Simulation summary

Compound; Symmetry; Method; Result
KCaAt3; Cmcm; r2SCAN+rVV10; "average atomic basin volume of potassium from Bader analysis 23.2 Å3; average atomic basin volume of calcium from Bader analysis 15.2 Å3; average atomic basin volume of astatine from Bader analysis 58.1 Å3"
Ag2 Ca4 Ga1 Zn1; R-3m; r2SCAN meta-GGA; "average atomic basin volume of calcium from Bader analysis 15.1 Å3; average atomic basin volume of silver from Bader analysis 34.7 Å3; average atomic basin volume of zinc from Bader analysis 32.1 Å3; average atomic basin volume of gallium from Bader analysis 35.8 Å3"
Bi3 In1 Se6; Cmc21; r2SCAN+rVV10; "average atomic basin volume of bismuth from Bader analysis 24.1 Å3; average atomic basin volume of indium from Bader analysis 21.4 Å3; average atomic basin volume of selenium from Bader analysis 31.9 Å3"
Mo2 Ru1 Te4; P1; r2SCAN+rVV10; "average atomic basin volume of ruthenium from Bader analysis 16.1 Å3; average atomic basin volume of molybdenum from Bader analysis 14.8 Å3; average atomic basin volume of tellurium from Bader analysis 32.7 Å3"
Ac4 Ir2 Rh1; C2/m; r2SCAN meta-GGA; "average atomic basin volume of actinium from Bader analysis 30.9 Å3; average atomic basin volume of rhodium from Bader analysis 29.9 Å3; average atomic basin volume of iridium from Bader analysis 34.0 Å3"
Ag1 Au2 Sn1; Pmmn; r2SCAN meta-GGA; "average atomic basin volume of gold from Bader analysis 20.7 Å3; average atomic basin volume of silver from Bader analysis 16.6 Å3; average atomic basin volume of tin from Bader analysis 18.2 Å3"
NaCo2(SeO4)2(OH)·H2O; Cm; r2SCAN+U; "average atomic basin volume of sodium from Bader analysis 9.0 Å3; average atomic basin volume of cobalt from Bader analysis 9.3 Å3; average atomic basin volume of hydrogen from Bader analysis 1.4 Å3; average atomic basin volume of selenium from Bader analysis 8.1 Å3; average atomic basin volume of oxygen from Bader analysis 14.6 Å3"
As7 Ca2 Co12; P-6; r2SCAN meta-GGA; "average atomic basin volume of calcium from Bader analysis 11.9 Å3; average atomic basin volume of cobalt from Bader analysis 11.6 Å3; average atomic basin volume of arsenic from Bader analysis 16.6 Å3"
Al1 Ge4 La2 Ni3; P-4m2; r2SCAN meta-GGA; "average atomic basin volume of lanthanum from Bader analysis 20.8 Å3; average atomic basin volume of nickel from Bader analysis 15.0 Å3; average atomic basin volume of aluminum from Bader analysis 8.9 Å3; average atomic basin volume of germanium from Bader analysis 20.4 Å3"
O7 Rh2 Sr3; I4/mmm; r2SCAN meta-GGA; "average atomic basin volume of strontium from Bader analysis 16.1 Å3; average atomic basin volume of rhodium from Bader analysis 10.2 Å3; average atomic basin volume of oxygen from Bader analysis 12.6 Å3"
Zr2Co; Cmcm; r2SCAN meta-GGA; "average atomic basin volume of zirconium from Bader analysis 17.4 Å3; average atomic basin volume of cobalt from Bader analysis 21.8 Å3"
Cs8 I5 P1; I-4; r2SCAN+rVV10; "average atomic basin volume of cesium from Bader analysis 41.2 Å3; average atomic basin volume of phosphorus from Bader analysis 52.5 Å3; average atomic basin volume of iodine from Bader analysis 60.1 Å3"
Ag2 Cs1 Hf1 Rb1 Se4; P2; r2SCAN+rVV10; "average atomic basin volume of cesium from Bader analysis 36.9 Å3; average atomic basin volume of rubidium from Bader analysis 29.5 Å3; average atomic basin volume of silver from Bader analysis 23.3 Å3; average atomic basin volume of hafnium from Bader analysis 14.8 Å3; average atomic basin volume of selenium from Bader analysis 36.2 Å3"
BaRhF6; R-3; r2SCAN meta-GGA; "average atomic basin volume of barium from Bader analysis 22.9 Å3; average atomic basin volume of rhodium from Bader analysis 10.4 Å3; average atomic basin volume of fluorine from Bader analysis 13.3 Å3"
Cu3 Sc2 Y1; P4/mmm; r2SCAN meta-GGA; "average atomic basin volume of yttrium from Bader analysis 16.6 Å3; average atomic basin volume of scandium from Bader analysis 11.7 Å3; average atomic basin volume of copper from Bader analysis 23.0 Å3"
Fe4 Ni1 Pd3; C2/m; r2SCAN meta-GGA; "average atomic basin volume of iron from Bader analysis 11.5 Å3; average atomic basin volume of nickel from Bader analysis 11.9 Å3; average atomic basin volume of palladium from Bader analysis 15.7 Å3"
Ba1 O5 Pd1 Sm2; P4/mbm; r2SCAN meta-GGA; "average atomic basin volume of barium from Bader analysis 22.7 Å3; average atomic basin volume of samarium from Bader analysis 14.5 Å3; average atomic basin volume of palladium from Bader analysis 16.2 Å3; average atomic basin volume of oxygen from Bader analysis 12.6 Å3"
Ge3 Mn1 Rh4 Y2; P-4m2; r2SCAN meta-GGA; "average atomic basin volume of yttrium from Bader analysis 15.3 Å3; average atomic basin volume of manganese from Bader analysis 12.7 Å3; average atomic basin volume of rhodium from Bader analysis 20.6 Å3; average atomic basin volume of germanium from Bader analysis 16.5 Å3"
Cu4 Zn1 Zr5; P4/mmm; r2SCAN meta-GGA; "average atomic basin volume of zirconium from Bader analysis 16.0 Å3; average atomic basin volume of copper from Bader analysis 18.9 Å3; average atomic basin volume of zinc from Bader analysis 19.5 Å3"
Bi1 Rh4 Sc3; R-3m; r2SCAN meta-GGA; "average atomic basin volume of scandium from Bader analysis 10.0 Å3; average atomic basin volume of rhodium from Bader analysis 21.1 Å3; average atomic basin volume of bismuth from Bader analysis 22.3 Å3"
BaPt2Al3; Cmcm; r2SCAN meta-GGA; "average atomic basin volume of barium from Bader analysis 26.2 Å3; average atomic basin volume of platinum from Bader analysis 31.2 Å3; average atomic basin volume of aluminum from Bader analysis 10.6 Å3"
K2PtCl6-type rubidium hexachlorotellurate(IV); -; r2SCAN+rVV10; "average atomic basin volume of rubidium from Bader analysis 28.3 Å3; average atomic basin volume of tellurium from Bader analysis 16.6 Å3; average atomic basin volume of chlorine from Bader analysis 31.3 Å3"
Nb3 Ta1 Ti1; C2/m; r2SCAN meta-GGA; "average atomic basin volume of titanium from Bader analysis 12.1 Å3; average atomic basin volume of tantalum from Bader analysis 20.2 Å3; average atomic basin volume of niobium from Bader analysis 19.0 Å3"
In1 Sc1 Zr6; P-6m2; r2SCAN meta-GGA; "average atomic basin volume of scandium from Bader analysis 13.5 Å3; average atomic basin volume of zirconium from Bader analysis 23.8 Å3; average atomic basin volume of indium from Bader analysis 27.8 Å3"
Ba2NiBi5; I4mm; r2SCAN+rVV10; "average atomic basin volume of barium from Bader analysis 29.1 Å3; average atomic basin volume of nickel from Bader analysis 21.3 Å3; average atomic basin volume of bismuth from Bader analysis 38.1 Å3"
Cu1 Fe1 Mn2 N1; P4/mmm; r2SCAN meta-GGA; "average atomic basin volume of manganese from Bader analysis 11.1 Å3; average atomic basin volume of iron from Bader analysis 11.5 Å3; average atomic basin volume of copper from Bader analysis 15.5 Å3; average atomic basin volume of nitrogen from Bader analysis 9.1 Å3"
Al1 Mn2 Ni9; P4/mmm; r2SCAN meta-GGA; "average atomic basin volume of manganese from Bader analysis 10.0 Å3; average atomic basin volume of nickel from Bader analysis 12.0 Å3; average atomic basin volume of aluminum from Bader analysis 5.0 Å3"
Al16 Ru7 Sc6; Fm-3m; r2SCAN meta-GGA; "average atomic basin volume of scandium from Bader analysis 12.8 Å3; average atomic basin volume of ruthenium from Bader analysis 35.0 Å3; average atomic basin volume of aluminum from Bader analysis 9.1 Å3"
Sc12Ni5In; Immm; r2SCAN meta-GGA; "average atomic basin volume of scandium from Bader analysis 15.1 Å3; average atomic basin volume of nickel from Bader analysis 26.4 Å3; average atomic basin volume of indium from Bader analysis 41.4 Å3"
Al2 Au2 Dy1; P4/nmm; r2SCAN meta-GGA; "average atomic basin volume of dysprosium from Bader analysis 17.7 Å3; average atomic basin volume of gold from Bader analysis 31.4 Å3; average atomic basin volume of aluminum from Bader analysis 8.1 Å3"
Cr1 Li2 O14 P4 V1; P1; r2SCAN+U; "average atomic basin volume of lithium from Bader analysis 3.5 Å3; average atomic basin volume of chromium from Bader analysis 7.7 Å3; average atomic basin volume of vanadium from Bader analysis 8.0 Å3; average atomic basin volume of phosphorus from Bader analysis 2.8 Å3; average atomic basin volume of oxygen from Bader analysis 15.7 Å3"
Cd1 Eu1 Pd1; Pnma; r2SCAN meta-GGA; "average atomic basin volume of europium from Bader analysis 20.9 Å3; average atomic basin volume of palladium from Bader analysis 26.1 Å3; average atomic basin volume of cadmium from Bader analysis 23.1 Å3"